DFT results

Task: estimate the r²SCAN result for Zr$_3$Fe$_8$Al (space group P3m1, no. 156).
Answer: Zr 4d PDOS per atom integrated over occupied states 3.2, E$_F$-referenced center of mass of the occupied Zr 4d partial DOS -2.28 eV, Fe 3d PDOS per atom integrated over occupied states 6.8, E$_F$-referenced center of mass of the occupied Fe 3d partial DOS -2.37 eV, Al 3p PDOS per atom integrated over occupied states 2.6 and E$_F$-referenced center of mass of the occupied Al 3p partial DOS -3.19 eV

Task: estimate the r²SCAN result for MgHfCo$_2$ (space group Fm-3m, no. 225).
Answer: Hf 5d PDOS per atom integrated over occupied states 3.5, E$_F$-referenced center of mass of the occupied Hf 5d partial DOS -2.08 eV, Co 3d PDOS per atom integrated over occupied states 7.9 and E$_F$-referenced center of mass of the occupied Co 3d partial DOS -1.70 eV

Task: estimate the r2SCAN+rVV10 result for Rb3Tl3PbCl8 (space group R-3m).
Answer: Rb 4p PDOS per atom integrated over occupied states 6.0, normalized first moment of the occupied Rb 4p projected density of states about the VBM -9.05 eV, Tl 6s PDOS per atom integrated over occupied states 1.9, normalized first moment of the occupied Tl 6s projected density of states about the VBM -2.84 eV, Tl 6p PDOS per atom integrated over occupied states 0.7 and Pb 6s PDOS per atom integrated over occupied states 2.0

Task: estimate the r2SCAN+rVV10 result for C$_{12}$H$_{13}$N$_3$O$_5$ (space group P-1, no. 2).
Answer: C 2p PDOS per atom integrated over occupied states 2.8, normalized first moment of the occupied C 2p projected density of states about the VBM -4.63 eV, H 1s PDOS per atom integrated over occupied states 0.6, normalized first moment of the occupied H 1s projected density of states about the VBM -5.53 eV, O 2p PDOS per atom integrated over occupied states 4.6 and normalized first moment of the occupied O 2p projected density of states about the VBM -3.49 eV

Task: estimate the r²SCAN result for Pd$_4$Au$_3$Ga$_2$ (space group C2/m, no. 12).
Answer: Ga 4p PDOS per atom integrated over occupied states 2.1 and E$_F$-referenced center of mass of the occupied Ga 4p partial DOS -4.02 eV

Q: What does r²SCAN give for YbBi$_2$O$_4$Br (space group P4/mmm, no. 123)?
A: The Yb 5d PDOS per atom integrated over occupied states is 1.1, the normalized first moment of the occupied Yb 5d projected density of states about the VBM is -3.36 eV, the Yb 4f PDOS per atom integrated over occupied states is 13.1, the normalized first moment of the occupied Yb 4f projected density of states about the VBM is -1.35 eV, the Bi 6s PDOS per atom integrated over occupied states is 1.7 and the normalized first moment of the occupied Bi 6s projected density of states about the VBM is -8.32 eV.

Q: What does r²SCAN give for Ba$_8$PdGa$_2$ (space group C2/m, no. 12)?
A: The Ga 4p PDOS per atom integrated over occupied states is 3.5 and the E$_F$-referenced center of mass of the occupied Ga 4p partial DOS is -0.76 eV.

Task: estimate the r²SCAN result for La$_4$FeAu (space group C2/c, no. 15).
Answer: Au 5d PDOS per atom integrated over occupied states 9.5 and E$_F$-referenced center of mass of the occupied Au 5d partial DOS -4.88 eV

Q: What does r2SCAN+rVV10 give for Ca(SCN)$_2$·4H$_2$O (space group P3$_2$21, no. 154)?
A: The C 2p PDOS per atom integrated over occupied states is 2.1, the normalized first moment of the occupied C 2p projected density of states about the VBM is -3.49 eV, the O 2p PDOS per atom integrated over occupied states is 5.0, the normalized first moment of the occupied O 2p projected density of states about the VBM is -4.59 eV, the N 2p PDOS per atom integrated over occupied states is 3.7 and the normalized first moment of the occupied N 2p projected density of states about the VBM is -2.74 eV.

Task: estimate the r²SCAN result for Fr$_2$SrNb$_2$O$_7$ (space group C2/m, no. 12).
Answer: Nb 4d PDOS per atom integrated over occupied states 2.6, normalized first moment of the occupied Nb 4d projected density of states about the VBM -3.55 eV, O 2p PDOS per atom integrated over occupied states 5.0 and normalized first moment of the occupied O 2p projected density of states about the VBM -2.12 eV

Q: What does r²SCAN give for Hf$_5$MnRh$_4$ (space group P4/mmm, no. 123)?
A: The Hf 5d PDOS per atom integrated over occupied states is 2.9, the E$_F$-referenced center of mass of the occupied Hf 5d partial DOS is -3.09 eV, the Mn 3d PDOS per atom integrated over occupied states is 6.0, the E$_F$-referenced center of mass of the occupied Mn 3d partial DOS is -1.46 eV, the Rh 4d PDOS per atom integrated over occupied states is 8.3 and the E$_F$-referenced center of mass of the occupied Rh 4d partial DOS is -3.50 eV.

Task: estimate the r²SCAN result for LaRu3Si7 (space group R-3c).
Answer: La 5d PDOS per atom integrated over occupied states 2.4, E$_F$-referenced center of mass of the occupied La 5d partial DOS -3.12 eV, La 4f PDOS per atom integrated over occupied states 0.2, E$_F$-referenced center of mass of the occupied La 4f partial DOS -1.89 eV, Ru 4d PDOS per atom integrated over occupied states 7.5 and E$_F$-referenced center of mass of the occupied Ru 4d partial DOS -2.60 eV

Q: What does r²SCAN give for La$_3$Ir$_2$Pd$_2$Si$_4$ (space group Immm, no. 71)?
A: The La 5d PDOS per atom integrated over occupied states is 2.1, the E$_F$-referenced center of mass of the occupied La 5d partial DOS is -2.72 eV, the La 4f PDOS per atom integrated over occupied states is 0.2, the E$_F$-referenced center of mass of the occupied La 4f partial DOS is -2.05 eV, the Ir 5d PDOS per atom integrated over occupied states is 8.0 and the E$_F$-referenced center of mass of the occupied Ir 5d partial DOS is -3.60 eV.

Task: estimate the r²SCAN result for Cs2ZrTe3O12 (space group R-3m).
Answer: Cs 5p PDOS per atom integrated over occupied states 6.0, normalized first moment of the occupied Cs 5p projected density of states about the VBM -5.71 eV, Zr 4d PDOS per atom integrated over occupied states 1.8, normalized first moment of the occupied Zr 4d projected density of states about the VBM -3.03 eV, Te 5s PDOS per atom integrated over occupied states 0.7 and normalized first moment of the occupied Te 5s projected density of states about the VBM -9.65 eV

Q: What does r²SCAN give for Ga6Mn6Y (space group Imm2)?
A: The Ga 4p PDOS per atom integrated over occupied states is 2.4 and the E$_F$-referenced center of mass of the occupied Ga 4p partial DOS is -3.22 eV.

Task: estimate the r2SCAN+rVV10 result for Na$_2$AgUSe$_4$ (space group P2/m, no. 10).
Answer: Ag 4d PDOS per atom integrated over occupied states 9.8, E$_F$-referenced center of mass of the occupied Ag 4d partial DOS -3.59 eV, U 6d PDOS per atom integrated over occupied states 2.5, U 5f PDOS per atom integrated over occupied states 2.9, E$_F$-referenced center of mass of the occupied U 5f partial DOS -1.03 eV and Se 4p PDOS per atom integrated over occupied states 4.7

Q: What does r2SCAN+rVV10 give for TaV2S6 (space group P-1)?
A: The Ta 5d PDOS per atom integrated over occupied states is 3.6, the V 3d PDOS per atom integrated over occupied states is 3.7, the E$_F$-referenced center of mass of the occupied V 3d partial DOS is -2.68 eV, the S 3p PDOS per atom integrated over occupied states is 4.5 and the E$_F$-referenced center of mass of the occupied S 3p partial DOS is -3.45 eV.

Task: estimate the r²SCAN result for La5Ni2In4 (space group Pbam).
Answer: In 5s PDOS per atom integrated over occupied states 1.2, E$_F$-referenced center of mass of the occupied In 5s partial DOS -5.49 eV, In 5p PDOS per atom integrated over occupied states 2.0 and E$_F$-referenced center of mass of the occupied In 5p partial DOS -1.66 eV

Task: estimate the r²SCAN result for ordered AuIn$_{0.8}$Al$_{0.2}$ (space group P1, no. 1).
Answer: Au 5d PDOS per atom integrated over occupied states 9.6, E$_F$-referenced center of mass of the occupied Au 5d partial DOS -4.98 eV, In 5s PDOS per atom integrated over occupied states 1.3, E$_F$-referenced center of mass of the occupied In 5s partial DOS -5.28 eV, In 5p PDOS per atom integrated over occupied states 2.0 and E$_F$-referenced center of mass of the occupied In 5p partial DOS -3.73 eV

Task: estimate the r²SCAN result for Cu$_3$SiS$_4$ (space group Pmn2$_1$, no. 31).
Answer: Cu 3d PDOS per atom integrated over occupied states 9.7, E$_F$-referenced center of mass of the occupied Cu 3d partial DOS -2.03 eV, Si 3p PDOS per atom integrated over occupied states 2.2, S 3p PDOS per atom integrated over occupied states 4.8 and E$_F$-referenced center of mass of the occupied S 3p partial DOS -4.00 eV

Q: What does r²SCAN give for Sr$_2$EuAmO$_6$ (space group P2$_1$/c, no. 14)?
A: The Am 5f PDOS per atom integrated over occupied states is 5.8, the normalized first moment of the occupied Am 5f projected density of states about the VBM is -1.36 eV, the O 2p PDOS per atom integrated over occupied states is 4.9 and the normalized first moment of the occupied O 2p projected density of states about the VBM is -2.43 eV.

Task: estimate the r²SCAN result for Sc$_2$Pt$_9$Ge (space group P4/mmm, no. 123).
Answer: Sc 3d PDOS per atom integrated over occupied states 1.8, E$_F$-referenced center of mass of the occupied Sc 3d partial DOS -3.26 eV, Pt 5d PDOS per atom integrated over occupied states 9.0, E$_F$-referenced center of mass of the occupied Pt 5d partial DOS -3.48 eV, Ge 4s PDOS per atom integrated over occupied states 1.6 and E$_F$-referenced center of mass of the occupied Ge 4s partial DOS -8.94 eV

Task: estimate the r²SCAN result for Y$_3$SbO$_7$ (space group P-1, no. 2).
Answer: Y 4d PDOS per atom integrated over occupied states 1.1, normalized first moment of the occupied Y 4d projected density of states about the VBM -2.22 eV, Sb 5s PDOS per atom integrated over occupied states 0.7, normalized first moment of the occupied Sb 5s projected density of states about the VBM -7.70 eV, Sb 5p PDOS per atom integrated over occupied states 1.1 and normalized first moment of the occupied Sb 5p projected density of states about the VBM -4.37 eV

Task: estimate the r²SCAN result for Ba$_2$La$_4$Ti$_5$O$_{18}$ (space group R3m, no. 160).
Answer: Ba 5p PDOS per atom integrated over occupied states 5.9, normalized first moment of the occupied Ba 5p projected density of states about the VBM -9.73 eV, La 5d PDOS per atom integrated over occupied states 1.1, normalized first moment of the occupied La 5d projected density of states about the VBM -2.62 eV, La 4f PDOS per atom integrated over occupied states 0.2 and normalized first moment of the occupied La 4f projected density of states about the VBM -1.65 eV